Computed values

the gas-phase dissociative ionization e⁻ + AlHEt2 → AlHEt + C2H5⁺ + 2 e⁻; ωB97M-V//ωB97X-D3(BJ) (remark: not checked against measurements); thermodynamic threshold (T = 0 K) 11.32 eV
titanium disilicide (TiSi<sub>2</sub>) in Cmcm, Ti-site vacancy (VTi); PBEsol + dilute-defect thermodynamics (remark: the same calculation in r2SCAN missed its lab check on diffusion in compounds); apparent activation energy of defect formation at 300 °C in the perfectly stoichiometric compound 1.05 eV; E<sub>f</sub>^eff (300 °C, 0.2 at.% excess Si) 0.00 eV; E<sub>f</sub>^eff (300 °C, 0.2 at.% excess Ti) 2.56 eV
dissociative ionization of gaseous CH<sub>2</sub>FCN into CH<sub>2</sub>FC + N⁺ + 2 e⁻ by electron impact, parent molecule: fluoroacetonitrile; ωB97M-V//ωB97X-D3(BJ); thermodynamic threshold (T = 0 K) 23.45 eV
wet-etch step in which aqueous H<sub>2</sub>O<sub>2</sub> breaks the Hf-O bond of the HfO<sub>2</sub> cluster model Hf(OH)<sub>2</sub>F-OHf(OH)<sub>3</sub> while keeping its own O-O bond, 3 additional explicit water molecules, 1 M etchant, pathway in which the metal first binds the incoming group; PBE0-D3(BJ)/SMD//B3LYP-D4 (remark: this method missed its lab check; the change with temperature is unreliable; the metal has fewer neighbors than in many solids, so may react far more easily than its film; the metal may hold too few waters; ωB97M-V's barriers on metals are below measured ones; forms with a further bridge, which can be much lower, were left out); log10 of the Eyring rate constant per bond (s⁻¹) at 80 °C and 1 M etchant 5.6
bixbyite scandium oxide, H-H pair (H<sub>i</sub>–H<sub>i</sub>), ground-state structure at each charge state q; HSE (remark: the pair may not be bound; not checked against measurements); E<sub>f</sub>(strained) − E<sub>f</sub>(unstrained) for q = +2 at E<sub>F</sub> = E<sub>VBM</sub>, hydrostatic ΔV/V<sub>0</sub> = -1.5% 98 meV; E<sub>f</sub>(strained) − E<sub>f</sub>(unstrained) for q = +2 at E<sub>F</sub> = E<sub>VBM</sub>, hydrostatic ΔV/V<sub>0</sub> = +1.5% -99 meV; change in defect formation energy at -2% biaxial strain in the (001) plane, most favorable orientation, charge state +2, Fermi level at the VBM 232 meV; change in defect formation energy at +2% biaxial strain in the (001) plane, most favorable orientation, charge state +2, Fermi level at the VBM -39 meV; E<sub>form</sub>(ε = -1%) − E<sub>form</sub>(ε = 0), uniaxial σ ∥ [110], q = +2, E<sub>F</sub> = E<sub>V</sub>, lowest-energy orientation 45 meV; E<sub>form</sub>(ε = +1%) − E<sub>form</sub>(ε = 0), uniaxial σ ∥ [110], q = +2, E<sub>F</sub> = E<sub>V</sub>, lowest-energy orientation -25 meV
electron-impact dissociative attachment of TiOI gas forming TiO and I⁻; PBE0-D3(BJ)//ωB97X-D3(BJ) (remark: not checked against measurements); thermodynamic threshold (T = 0 K) 0.27 eV
•C≡Si3 center with F added close to the interface of SiO<sub>2</sub> with (11-20)-oriented 4H-SiC, distance 0.9 Å from interface 1 into 4H-SiC; HSE (remark: one site in one model); total spin moment in charge state 0 0.00 Bohr magnetons; length of the shortest bond formed by the F atom, with C, charge state 0 1.418 angstrom; intrinsic atomic orbital (IAO) partial charge of F in charge state 0 -0.31 e
bare (110) face of RuAl, C atom (in C12H13Ru; bonded to 2 H and 2 C; one of 2 alike) of reacted (benzene)(1,3-cyclohexadiene)ruthenium (split into C12H13Ru (on Al and Ru) and H (on Ru)), θ = 1.00 nm⁻²; PBEsol ΔSCF on r²SCAN+rVV10 geometries (remark: its lab check passed, but had no case like this; other products may be lower; the hole is probably overscreened in this small cell; a charge-transfer final state, so the main line may lie higher); C 1s binding energy (referenced to the Fermi level, calibrated to one measured line) 285.29 eV
non-crystalline SiCN hydrogenated to 21 at.% H (cell formula Si<sub>46</sub>N<sub>32</sub>C<sub>26</sub>H<sub>28</sub>), reaction Si-N + H2O → Si-OH + H-N of one molecule with one Si-N bond, one typical site, r(Si–N) = 1.79 Å, CN of attacked Si = 3 N + 1 C, CN of leaving N = 3 Si, θ(Si–N–Si) = 116°, 120° from the reacting bond; r²SCAN+rVV10 (remark: this method missed its lab check on reaction energies; the glass is a bond-switching model; this glass's gap and easiest reactions may be those of defects; the attacked bond doesn't fully break); ΔE<sub>r</sub> with respect to the isolated gas molecule and the empty glass host (exothermic if < 0) 0.44 eV
amorphous multicomponent oxide with In, Ga and Zn cations in a mole ratio of 1:3:2, O atom (neighbours Ga at 1.86 Å (which has 4 O), Ga at 1.88 Å (4 O), Zn at 1.95 Å (4 O); 2.39 Å from the defect) at an O vacancy (charge 0; the missing O was bonded to 2 In, 1 Ga and 1 Zn; nearest metals In at 1.8 Å, In at 1.9 Å, Ga at 2.2 Å, Zn at 2.5 Å and Ga at 3.6 Å), broadened by 1 eV, energy scale aligned to the experimental peak of ZnO; r²SCAN with a full core hole (remark: not checked against measurements; a learned potential made the glass); O K-edge XANES peak height (absolute cross section, peak 1 of 3) 1.19 Mb; O K-edge XANES peak height (absolute cross section, 2nd of 3 peaks) 0.56 Mb; σ<sub>peak</sub> (O K-edge XAS, peak 3 of 3) 0.48 Mb
a 6-atom Sb cluster on Ru(0001), lowest form found, unreacted with the surface; r²SCAN+rVV10 (remark: this method missed its lab check; a larger cell may hold a lower, longer shape; the program warned about an electronic state); E_(N−1) + E<sub>1</sub> − E<sub>N</sub> (adsorbed clusters and isolated adatom) -0.23 eV
gaseous [LiCl]2, name: lithium chloride dimer; PBE0-D3(BJ)//ωB97X-D3(BJ) (remark: not checked against measurements; the ion is at best metastable); EA_ad (rearranged anion structure) 0.22 eV; vertical electron detachment energy of the rearranged anion 1.50 eV
CoAl growth by thermal ALD from Co(C5H5)(CO)2 and then Al(CH<sub>3</sub>)<sub>3</sub> on CoAl(110) with Al/Co termination, doses: 10 Pa for 2 s then 100 Pa for 10 s, with 5 s purges; a mean-field microkinetic model on RPBE//rev-vdW-DF2 (worse than guessing on published processes) (remark: this model missed its lab check; the model has no sink for the precursor's carbon, so any that stays limits growth; no growth of CoAl, with solid C favoured; that may be false, as this functional puts deposition too far uphill); net Al deposition per ALD cycle at 400 °C 0.00 atoms/nm²; net Co deposition per ALD cycle at 400 °C 0.00 atoms/nm²
the gas-phase reaction Al(CH3CH(CH2)CH3)2(acac) → Al(CH3CH(CH2)CH3)(acac) + CH3CH(CH2)CH3, acac: acetylacetonate; CCSD(T)//PBE0-D3(BJ) (remark: not checked against measurements); reaction enthalpy Δ<sub>r</sub>H at T = 298 K 308.3 kJ/mol
c-Ge (Fd-3m) containing 1.4×10²¹ P atoms per cm³ on lattice sites (3.12 at.%), non-SOC calculation, ordered array of neutral impurities, host at its undoped r2SCAN lattice constants, conduction band edge defined at L; TASK on r²SCAN geometries (remark: not checked against measurements; the Fermi level is uncertain; the sampled k-points may miss some valleys); E<sub>F</sub> − E<sub>C</sub> 0.549 eV
amorphous Al<sub>2</sub>O<sub>3</sub> with 7.2 OH/nm², reaction [C2H3O2]* + AlMe2(OiPr) → Me* + [C2H3O2]AlMe(OiPr)* (AlMe2(OiPr) = isopropoxodimethylaluminium) at a full inhibitor layer of acetic acid (bound by AcOH + OH* → C2H3O2* + H2O; 5.4 per nm²), supercell area 1.11 nm², p<sub>gas</sub> = 10 Pa; transition-state theory on ωB97M-V//r²SCAN+rVV10 (remark: not checked against measurements; one patch of a glass that a learned potential made; the product can fall back, so it assumes a further step that takes 1 s; the reference layer relaxed to a lower form; the slab has a lower form; with estimated vibrations); log10 of the site-normalized net reaction rate in s⁻¹ at 150 °C, with competing channels neglected -20.9; log10 of the site-normalized net reaction rate in s⁻¹ at 250 °C, with competing channels neglected -20.5; log10 of the site-normalized net reaction rate in s⁻¹ at 350 °C, with competing channels neglected -20.2